Relaxed structures from a DFT study of Ti on Zr's site next to interstitial O in ZrO2 (P21/c)

They can include metastable forms, forms that only their symmetry keeps from distorting, and reference structures, such as a clean host or a free molecule. Many lattices were held, and may come from another functional. Learned potentials proposed many of the starting structures, and made any amorphous part.

A supercell with the defect (97 O, 1 Ti and 47 Zr atoms, charge -1, net moment 1 μB), relaxed in HSE06:
145
Lattice="-4.2917 -10.4497 -5.2508 4.2917 -10.4497 5.2508 -11.1685 5.2249 5.2802" pbc="T T T"
Zr -3.386 -10.215 -3.707
O -4.96 -9.105 -2.724
O -4.501 -11.791 -2.481
O -4.499 -6.558 -2.479
O -2.599 -14.781 -1.843
O -7.835 -9.643 -1.802
O -2.598 -9.524 -1.848
O -2.584 -4.324 -1.837
Zr -6.08 -10.689 -1.494
Zr -6.122 -5.413 -1.477
Zr -3.806 -13.284 -1.1
Zr -9.011 -8.098 -1.121
Zr -3.844 -8.05 -1.076
O -7.092 -7.264 -1.047
O -2.103 -17.385 -0.771
O -7.271 -12.194 -0.782
O -2.103 -12.151 -0.785
O -12.406 -6.937 -0.756
O -2.103 -6.941 -0.774
O -0.215 -19.62 -0.098
O -5.377 -14.404 -0.122
O -0.206 -14.4 -0.137
O -10.547 -9.21 -0.105
O -5.377 -9.207 -0.09
O -0.202 -9.189 -0.143
O -10.509 -3.967 -0.139
O -0.213 -3.974 -0.111
O -5.339 -3.924 -0.128
O -4.939 -11.732 0.146
O -10.072 -6.535 0.16
O -4.869 -6.531 0.171
O -7.376 -5.694 0.22
O -3.036 -13.96 0.76
O -3.025 -8.764 0.788
O -8.223 -8.72 0.772
O -13.319 -3.531 0.813
O -3.027 -3.531 0.8
O -8.247 -3.414 0.874
Zr -1.35 -18.038 1.143
Zr -6.517 -12.842 1.103
Zr -1.343 -12.834 1.116
Zr -11.641 -7.606 1.144
Zr -1.336 -7.62 1.098
Zr -6.549 -7.536 1.093
Zr -11.595 -2.433 1.133
Zr -6.476 -2.381 1.127
Zr -1.339 -2.401 1.12
Zr 0.921 -15.468 1.545
Zr -4.253 -15.425 1.516
Zr -9.398 -10.224 1.536
Zr -4.263 -10.208 1.543
Zr 0.914 -10.243 1.548
Zr -9.194 -5.105 1.537
Zr 0.92 -5.022 1.526
Zr -4.245 0.209 1.536
Zr -4.272 -4.998 1.553
O -2.536 -16.52 1.824
O -2.529 -0.897 1.842
O -2.55 -11.354 1.853
O -7.693 -11.333 1.852
O -2.542 -6.15 1.863
O -12.856 -6.131 1.868
O -7.674 -0.866 1.852
O -7.871 -6.502 2.357
O -5.831 -14.325 2.496
O -0.638 -14.328 2.505
O -10.957 -9.122 2.524
O -5.808 -9.052 2.522
O -0.645 -9.111 2.501
O -10.841 -3.936 2.508
O -0.641 -3.893 2.51
O -5.772 -3.83 2.47
O -5.825 1.356 2.514
O -5.352 -17.005 2.772
O -10.497 -11.8 2.784
O -5.373 -11.773 2.775
O -0.213 -11.789 2.769
O -10.543 -6.593 2.801
O -0.193 -6.573 2.754
O -5.456 -6.47 2.83
O -10.492 -1.381 2.78
O -5.365 -1.33 2.771
O -3.469 -14.672 3.345
O -8.635 -14.776 3.431
O -8.615 -9.509 3.427
O -3.487 -9.529 3.429
O 1.681 -9.539 3.442
O -3.462 -4.325 3.426
O -8.629 0.892 3.448
O -8.48 -4.392 3.455
Zr -1.784 -10.666 3.738
Zr -1.771 -5.453 3.727
Zr -12.07 -5.445 3.748
Zr -6.923 -15.886 3.751
Zr -12.067 -10.682 3.757
Zr -6.927 -10.657 3.755
Ti -7.06 -5.632 3.848
Zr -12.059 -0.257 3.76
Zr -6.928 -0.24 3.751
Zr -4.723 -2.888 4.146
Zr -9.814 -13.287 4.19
Zr -4.685 -13.26 4.166
Zr 0.493 -13.293 4.156
Zr -9.831 -8.058 4.187
Zr 0.48 -8.056 4.167
Zr -4.714 -8.028 4.159
Zr -9.782 -2.896 4.152
Zr -9.818 2.379 4.201
O -8.109 -12.16 4.49
O 2.192 -12.16 4.501
O -2.97 -12.145 4.482
O -2.989 -6.926 4.478
O -8.111 -1.744 4.474
O -8.194 -6.802 4.715
O -1.093 -9.173 5.135
O -6.259 -4.036 5.125
O -6.259 -9.174 5.154
O -10.939 -11.72 5.419
O -5.79 -11.708 5.401
O -0.626 -11.709 5.389
O -10.949 -6.499 5.43
O -5.832 -6.531 5.413
O -0.648 -6.493 5.379
O -10.918 -1.296 5.4
O -5.792 -1.299 5.402
O -10.936 3.951 5.426
O -9.045 -8.764 6.066
O -3.927 -8.724 6.055
O 1.232 -8.718 6.081
O -9.044 -3.554 6.057
O -3.934 -3.524 6.054
O -9.051 1.701 6.076
Zr -2.215 -7.606 6.357
Zr -7.341 -2.424 6.372
Zr -7.353 -7.624 6.457
Zr -5.096 -10.227 6.797
Zr -5.125 -5.013 6.779
O -8.532 -11.385 7.126
O -3.406 -6.126 7.104
O -8.54 -0.929 7.114
O -8.581 -6.164 7.22
O -6.658 -9.133 7.803
O -6.675 -3.894 7.784
O -6.218 -6.577 8.054
Zr -7.782 -5.449 9.046
